{"compound": "β-Si3N4", "system": "P replacing Si (P_Si), dopant-favourable growth limit, (Δμ_P, Δμ_Si) = (0, -1.6) eV with respect to the elements", "method": "r²SCAN with HSE06 band edges", "remark": "not checked against measurements", "formation energy with Fermi level at valence band top (charge +1) [eV]": -1.47, "formation energy with Fermi level at valence band top (charge 0) [eV]": 3.27, "formation energy with Fermi level at valence band top (charge -1) [eV]": 6.63, "formation energy with Fermi level at valence band top (charge -2) [eV]": 11.88, "formation energy with Fermi level in mid gap [eV]": 1.41}
{"compound": "H-covered Ge(001)-2×1", "system": "reaction Si (second layer) + Ge (top layer) → Si (top layer) + Ge (second layer) (direct exchange between the top two layers; the two bonded atoms swap places directly, with no adatom or vacancy to help), 2.56 nm² cell", "method": "r²SCAN+rVV10", "remark": "not checked against measurements", "activation barrier [eV]": 3.08, "reverse barrier [eV]": 3.21}
{"compound": "monoclinic HfO2", "system": "Na replacing Hf (Na_Hf), total magnetic moment 3 μB for q = +2 and 2 μB for q = +1", "method": "HSE06", "remark": "the spin is unsure; the same atoms are lower as another defect; such energies were too low in their lab check", "vertical emission energy if radiative (electron capture at charge +2) [eV]": 3.73}
{"compound": "gas-phase reaction Ti(NMe2)3(SH) → Ti(NMe2)3 + SH", "method": "a collision-limit estimate on r²SCAN-D4//PBE0-D3(BJ)", "remark": "not checked against measurements", "log10 of an upper bound on the high-pressure rate constant in s⁻¹ (200 °C)": -23.2, "log10 of an upper bound on the high-pressure rate constant in s⁻¹ (300 °C)": -16.1, "log10 of an upper bound on the high-pressure rate constant in s⁻¹ (400 °C)": -11.1}
{"compound": "In2O3 with an amorphous structure", "system": "In atom (bonded to 5 O at 2.06 to 2.24 Å), defect-free quenched configuration #2", "method": "LAK on r²SCAN geometries", "remark": "such values missed their lab check, which had only other elements; a learned potential made the glass", "quadrupole coupling C_Q of ¹¹⁵In [MHz]": 178}
{"compound": "(2×1)-reconstructed Si(100) with each dimer capped by one NH2 and one H (NH2 groups all on the same side of the row)", "system": "full inhibitor layer of aniline (bound by aniline → C6H6N* + H*, opening a bond of the surface), A = 1.18 nm², θ = 2.5 molecules nm⁻²", "method": "ωB97M-V//r²SCAN+rVV10", "remark": "r2SCAN+rVV10 missed its lab check on layers' densities and losses; this layer may not form", "mean reaction energy per molecule [eV]": -0.91, "reaction energy of putting back the most weakly held molecule [eV]": -0.90}
{"compound": "a free-standing (110) film of 8 cation layers cut from monoclinic (P21/c) ZrO2", "system": "with 1 × (O replaced by NH) on each face per 39 Å² cell", "method": "r²SCAN+rVV10", "remark": "not checked against measurements", "effective coordination number in cation layer 1 (counted from the surface, mean of both faces)": 5.3, "effective coordination number in cation layer 2 (counted from the surface, mean of both faces)": 6.4, "effective coordination number in cation layer 3 (counted from the surface, mean of both faces)": 6.7, "effective coordination number in cation layer 4 (counted from the surface, mean of both faces)": 6.7}
{"compound": "amorphous mixed oxide of indium, gallium and zinc in the atomic proportions 4:1:1", "system": "O atom (bonded to 4 In at 2.13 to 2.33 Å), defect-free quenched configuration #4", "method": "r²SCAN with semicore states", "remark": "such values missed their lab check; a learned potential made the glass", "quadrupole coupling C_Q of ¹⁷O [MHz]": 2.10}
{"compound": "(10-10) surface of wurtzite ZnO with 4.5 HCl per nm² adsorbed on the bare surface", "system": "lateral cell area of 1.34 nm²", "method": "r²SCAN+rVV10", "mean Bader charge before the modification (surface Zn bonded to 1 Cl of the added atoms) [e]": 1.24, "mean Bader charge after the modification (surface Zn bonded to 1 Cl of the added atoms) [e]": 1.26, "mean length of the intact back bonds to O before the modification (surface Zn bonded to 1 Cl of the added atoms) [Å]": 1.888, "mean length of the intact back bonds to O after the modification (surface Zn bonded to 1 Cl of the added atoms) [Å]": 1.994}
{"compound": "splitting of the silicon model compound Si(SiH3)2F-SiH3 at the Si-Si bond by the HF2⁻ anion in water", "system": "with 3 extra explicit water molecules and 1 M etchant, via an associative route", "method": "ωB97M-V/SMD//B3LYP-D4", "remark": "this method missed its lab check; no saddle was found, so a constrained structure stands in for it", "Gibbs energy of the first transition state relative to the separated reactants (Si-F forms, 25 °C) [kJ/mol]": 42.6}
{"compound": "Cl loss from adsorbed SiClN(C(CH3)(NCH(CH3)2))(CH(CH3)2) to give SiN(C(CH3)(NCH(CH3)2))(CH(CH3)2)* and Cl* on the Si termination of NiSi2(111)", "method": "rev-vdW-DF2", "remark": "this method missed its lab check", "activation barrier from the adsorbed reactant [eV]": 0.58}
{"compound": "amorphous InGaZnO4 quenched at 270 K/ps", "system": "In atom (neighbours O at 2.12, 2.21, 2.22, 2.23, 2.24 and 2.28 Å; nearest metal Ga at 2.92 Å; 3.62 Å from the defect) at interstitial H (charge 0; as H on metal; nearest metals Zn at 1.7 Å, In at 2.1 Å, Ga at 2.7 Å, Zn at 2.8 Å and Ga at 3.0 Å)", "method": "HSE06 on r²SCAN geometries", "remark": "a learned potential made the glass; the structure isn't a minimum in HSE06; this form is never the stable one in HSE06", "net s spin on the atom (in its PAW sphere) [electrons]": -0.001, "net p spin on the atom (in its PAW sphere) [electrons]": -0.001, "net d spin on the atom (in its PAW sphere) [electrons]": 0.000}